Calculated properties

At the DFT (r2SCAN) level, triclinic Zr$_3$SbO$_8$ (P1, triclinic) shows a volumetric mass density of 5.73 g/cc, a decomposition energy (negative if stable) of 43 meV atom⁻¹ and an atomization energy per atom of 6.67 eV per atom.
According to DFT-PBEsol, monoclinic SrSn$_3$P$_4$O$_{16}$ (P2$_1$, monoclinic) has a volumetric mass density of 4.35 g/cc.